First-principles data

Task: estimate the RPBE//r²SCAN+rVV10 result for the reaction Zr* + 4 F* + SiH4(g) → Zr vacancy + ZrHF3(g) + SiH3F(g) at a top Zr atom (originally bonded to already come out onto the surface, 6.4 Å from its site, and has 6 F) on fluorinated monoclinic ZrO2(-111), with 18.0 F per nm² (in a rebuilt form of the surface, 1.33 nm² cell) (remark: r2SCAN+rVV10 missed its lab check on which materials etch; the surface has many rebuilt forms, and lower ones may exist; the surface is metastable, as it has a lower form).
Answer: energy of the overall reaction per atom removed 2.03 eV

Task: estimate the r²SCAN + transition-state theory with a kT/h prefactor result for a regular O atom near the interface of amorphous Al2O3 on bixbyite In2O3(001) (5.1 Å into the amorphous Al2O3 from interface 2, total charge +1, reaction: O-H → H on another O, sought towards the channel's middle) (remark: one path at one site in one model; not checked against measurements).
Answer: log10(k_rev/s⁻¹) with zero-point energy correction at 125 °C 9.9 and log10(k_rev/s⁻¹) with zero-point energy correction at 400 °C 11.4

Task: estimate the PBE0-D3(BJ) on r²SCAN+rVV10 geometries result for the reaction Al-O + HF → Al-F + H-O of one molecule with one Al-O bond in Al2SiO5 with an amorphous structure (at one 1.72 Å bond picked for a low transition state, with the attacked Al bonded to 4 O, and the leaving O to 1 Si and 1 Al at an angle of 156° to the bond) (remark: the same calculation in r2SCAN+rVV10 missed its lab check on reaction energies; a learned potential made the glass; other bonds change too; the search is unsure in glasses with a metal; the molecule splits at another bond first; the attacked bond doesn't fully break).
Answer: energy of reaction from the separated gas molecule and glass, negative when energetically favored -1.34 eV

Q: What does ωB97X-D3(BJ) give for gaseous P(NMe2)3⁺ (doublet, cation of: tris(dimethylamino)phosphine)?
A: The net atomic charge of phosphorus in the Hirshfeld scheme is 0.42 e, the stockholder (Hirshfeld) charge on each dimethylamido ligand is 0.20 e, the spin population (Hirshfeld) of the phosphorus atom is 0.44 and the Hirshfeld spin population per dimethylamido ligand is 0.19.

Q: What does rev-vdW-DF2 give for the surface reaction CCHCHCC(ads) → CHCHCC(ads) + C(ads) on Mo/N-terminated β-Mo2N(001) (remark: not checked against measurements)?
A: The reaction energy with each species adsorbed separately is -0.51 eV.

Task: estimate the harmonic transition-state theory on rev-vdW-DF2 result for the reaction Ti(CH3)2Cp2* → Ti(CH3)2(Cp)* + (Cp)* on Al-terminated Al3Ti(110) (remark: this method missed its lab check on barriers; it probably has a faster way to split; only an estimate, as no saddle converged).
Answer: log10(k_1/s⁻¹), forward step, T = 200 °C -4.9, log10(k_1/s⁻¹), forward step, T = 300 °C -1.5, log10(k_1/s⁻¹), forward step, T = 400 °C 0.9, common logarithm of the rate constant of the back reaction in s⁻¹ per site, at 300 °C and unit coverages -6.0 and reactive sticking coefficient at 300 °C (log10) -13.6

Task: estimate the r²SCAN-D4//ωB97X-D3(BJ) result for the product complex of the gas-phase abstraction TiBr4 + CH3 → TiBr3 + CH3Br (doublet) (remark: not checked against measurements).
Answer: enthalpy at 298 K with respect to the infinitely separated reactants 4.3 kJ mol⁻¹

Q: What does scalar-relativistic r²SCAN give for an isolated pair of neutral B and Pt atoms (lowest electronic state found, spin-unrestricted)?
A: The ⟨S**2⟩ at r = 0.5 Å is 0.76, the ⟨S**2⟩ at r = 0.6 Å is 0.76, the ⟨S**2⟩ at r = 0.7 Å is 0.76, the ⟨S**2⟩ at r = 0.8 Å is 0.75, the ⟨S**2⟩ at r = 0.9 Å is 0.76 and the ⟨S**2⟩ at r = 1 Å is 0.76.

Task: estimate the B2GP-PLYP-D3(BJ)//ωB97X-D3(BJ) result for the gas-phase dissociative ionization e⁻ + As(OEt)3 → As(OEt)2 + OEt⁺ (rearranged) + 2 e⁻ (remark: not checked against measurements).
Answer: thermodynamic threshold energy at 0 K 9.61 eV

Q: What does rev-vdW-DF2 give for BNB* → BN* + B* on Mo(110)?
A: The nitrogen-boron distance in the activated complex (bond being broken) is 2.00 Å, the imaginary frequency of the transition state (magnitude, rigid slab) is 334 1/cm, the net adsorbate charge at the transition state from Bader analysis is -1.66 e and the zero-point energy contribution to the forward activation barrier is -0.05 eV.

Task: estimate the r²SCAN ΔSCF result for an O atom (neighbours Ga at 1.92 Å (which has 3 O), In at 2.15 Å (5 O), In at 2.23 Å (6 O), In at 2.39 Å (6 O); 3.2 Å from the defect) at an O vacancy (charge 0; the missing O was bonded to 1 In, 1 Ga and 1 Zn; nearest metals Ga at 1.5 Å, In at 1.9 Å, Zn at 2.5 Å, Ga at 3.4 Å and Zn at 3.5 Å) in In-Ga-Zn oxide (amorphous, 2:1:1 metal atomic ratio) (remark: not checked against measurements; a learned potential made the glass).
Answer: ΔE_B(O 1s) with respect to the pristine-film O average -0.48 eV

Task: estimate the rev-vdW-DF2 result for the reaction CH3C(CH2)N* → CH2C(CH2)N* + H* on Si-terminated TaSi2(10-12) (remark: this method missed its lab check; the surface itself rearranges).
Answer: E_TS − E_IS, with the adsorbed reactant as initial state 1.29 eV